Task: estimate the DFT-r2SCAN result for a (010)-oriented Sr5In surface [Pnma, #62] (remark: on (010), nearest to Sr).
Answer: r2SCAN N2(g) dissociative chemisorption barrier 0.01 eV

Q: What does DFT-r2SCAN give for a (101)-oriented LaCuZn surface [Pnma, #62] (remark: on (101), with the saddle 0.40 eV below the gas)?
A: The r2SCAN N2(g) dissociative chemisorption barrier is 0.00 eV.

Task: estimate the DFT-r2SCAN result for a (011)-oriented ScTiCo2Si2 surface [P21/c, #14] (remark: on (011), with the saddle 0.42 eV below the gas).
Answer: r2SCAN N2(g) dissociative chemisorption barrier 0.00 eV

Q: What does DFT-r2SCAN give for a (010)-oriented La3Ge2Si surface [Pnma, #62] (remark: on (010))?
A: The r2SCAN N2(g) dissociative chemisorption barrier is 0.00 eV.

Task: estimate the DFT-r2SCAN result for a (201)-oriented La4C5 surface [Pbam, #55] (remark: on (201), with the saddle 0.56 eV below the gas).
Answer: r2SCAN N2(g) dissociative chemisorption barrier 0.00 eV

Q: What does DFT-r2SCAN give for a (11-20)-oriented Hf2Ru5Ga2 surface [P-3m1, #164] (remark: on (11−20))?
A: The r2SCAN N2(g) dissociative chemisorption barrier is 0.00 eV.

Q: What does DFT-r2SCAN give for the (10-10) surface of TiWC2 [P63/mmc] (remark: on (10−10), with the saddle 0.88 eV below the gas)?
A: The r2SCAN N2(g) dissociative chemisorption barrier is 0.00 eV.

Task: estimate the DFT-r2SCAN result for the (101) surface of SrLaNiSn [Pnma] (remark: on (101)).
Answer: r2SCAN N2(g) dissociative chemisorption barrier 0.00 eV

Task: estimate the DFT-r2SCAN result for a (10-10)-oriented Ti3W3C5N surface [P63mc, #186] (remark: on (10−10), nearest to W).
Answer: r2SCAN N2(g) dissociative chemisorption barrier 0.05 eV

Q: What does DFT-r2SCAN give for a (001)-oriented Sr3Sn surface [Pnma, #62] (remark: on (001), next to Sn and Sr)?
A: The r2SCAN N2(g) dissociative chemisorption barrier is 0.51 eV, the r2SCAN activation energy for dissociation of adsorbed N2 is 2.41 eV and the DFT-r2SCAN transition-state energy for bond cleavage in N2 is 0.51 eV.

Task: estimate the DFT-r2SCAN result for a (11-20)-oriented Ti2Ru5OsAl4 surface [P-3m1, #164] (remark: on (11−20), with the saddle 0.46 eV below the gas).
Answer: r2SCAN N2(g) dissociative chemisorption barrier 0.00 eV

Task: estimate the DFT-r2SCAN result for a (11-20)-oriented HfRu3Al2 surface [P-3m1, #164] (remark: on (11−20), with the saddle 0.30 eV below the gas).
Answer: r2SCAN N2(g) dissociative chemisorption barrier 0.00 eV

Task: estimate the DFT-r2SCAN result for a (11-20)-oriented ZrRu3Al2 surface [P-3m1, #164] (remark: on (11−20), with the saddle 0.31 eV below the gas).
Answer: r2SCAN N2(g) dissociative chemisorption barrier 0.00 eV

Q: What does DFT-r2SCAN give for a (010)-oriented La2PbBi surface [Cmcm, #63] (remark: on the La side of (010), next to La and Pb)?
A: The r2SCAN N2(g) dissociative chemisorption barrier is 0.76 eV and the energy of dissociatively adsorbed N2 with adjacent fragments, using the r²SCAN functional is -1.66 eV.

Task: estimate the DFT-r2SCAN result for a (110)-oriented V5S4 surface [I4/m, #87] (remark: on (110), next to V).
Answer: r2SCAN N2(g) dissociative chemisorption barrier 2.48 eV, r2SCAN activation energy for dissociation of adsorbed N2 3.13 eV, DFT-r2SCAN transition-state energy for bond cleavage in N2 2.480 eV and energy of dissociatively adsorbed N2 with adjacent fragments, using the r²SCAN functional 1.78 eV

Task: estimate the DFT-r2SCAN result for a (010)-oriented β-ZrSi surface (remark: on (010), next to Si and Zr).
Answer: r2SCAN N2(g) dissociative chemisorption barrier 0.05 eV and energy of dissociatively adsorbed N2 with adjacent fragments, using the r²SCAN functional -2.19 eV

Task: estimate the DFT-r2SCAN result for a (110)-oriented B2 YRh surface [Pm-3m, #221] (remark: on (110), next to Rh and Y).
Answer: r2SCAN N2(g) dissociative chemisorption barrier 0.50 eV, r2SCAN activation energy for dissociation of adsorbed N2 1.04 eV, DFT-r2SCAN transition-state energy for bond cleavage in N2 0.50 eV and energy of dissociatively adsorbed N2 with adjacent fragments, using the r²SCAN functional -0.94 eV

Task: estimate the DFT-r2SCAN result for a (210)-oriented TaCoSi surface [Pnma, #62] (remark: on (210), next to Co, Si and Ta).
Answer: r2SCAN N2(g) dissociative chemisorption barrier 0.32 eV, r2SCAN activation energy for dissociation of adsorbed N2 1.26 eV, DFT-r2SCAN transition-state energy for bond cleavage in N2 0.32 eV and energy of dissociatively adsorbed N2 with adjacent fragments, using the r²SCAN functional -1.53 eV

Task: estimate the DFT-r2SCAN result for a (010)-oriented Ba7Al2Bi surface [Cmc21, #36] (remark: on (010), with the saddle 1.53 eV below the gas).
Answer: r2SCAN N2(g) dissociative chemisorption barrier 0.00 eV

Q: What does DFT-r2SCAN give for a (001)-oriented HfTi3GeSi7 surface [P-1, #2] (remark: on (001), next to Hf and Si)?
A: The r2SCAN N2(g) dissociative chemisorption barrier is 0.29 eV, the r2SCAN activation energy for dissociation of adsorbed N2 is 1.03 eV and the DFT-r2SCAN transition-state energy for bond cleavage in N2 is 0.29 eV.

Task: estimate the DFT-r2SCAN result for the (001) surface of YThSi2 [C2/c] (remark: on (001)).
Answer: r2SCAN N2(g) dissociative chemisorption barrier 0.00 eV

Q: What does DFT-r2SCAN give for a (0001)-oriented FeBe2 surface [P63/mmc, #194] (remark: on the Fe side of (0001), with the saddle 0.20 eV below the gas)?
A: The r2SCAN N2(g) dissociative chemisorption barrier is 0.00 eV.

Task: estimate the DFT-r2SCAN result for the (11-1) surface of Sm2Ru2Sn [C2/c] (remark: on (11−1), with the saddle 0.51 eV below the gas).
Answer: r2SCAN N2(g) dissociative chemisorption barrier 0.00 eV

Task: estimate the DFT-r2SCAN result for the (11-1) surface of V7S8 [C2/m] (remark: on the V side of (11−1), next to V).
Answer: r2SCAN N2(g) dissociative chemisorption barrier 1.22 eV, r2SCAN activation energy for dissociation of adsorbed N2 2.45 eV, DFT-r2SCAN transition-state energy for bond cleavage in N2 1.220 eV and energy of dissociatively adsorbed N2 with adjacent fragments, using the r²SCAN functional 0.05 eV

Q: What does DFT-r2SCAN give for the (210) surface of NbCoSi [Pnma] (remark: on (210), next to Co, Nb and Si)?
A: The r2SCAN N2(g) dissociative chemisorption barrier is 0.20 eV, the r2SCAN activation energy for dissociation of adsorbed N2 is 1.27 eV, the DFT-r2SCAN transition-state energy for bond cleavage in N2 is 0.20 eV and the energy of dissociatively adsorbed N2 with adjacent fragments, using the r²SCAN functional is -1.48 eV.

Q: What does DFT-r2SCAN give for a (001)-oriented Ca2Y6Th2Sc2C15 surface [P2/m, #10] (remark: on (001), with the saddle 0.74 eV below the gas)?
A: The r2SCAN N2(g) dissociative chemisorption barrier is 0.00 eV.

Task: estimate the DFT-r2SCAN result for the (001) surface of Nd7Ni6In2Sn [Amm2] (remark: on the second side of (001), with the saddle 0.33 eV below the gas).
Answer: r2SCAN N2(g) dissociative chemisorption barrier 0.00 eV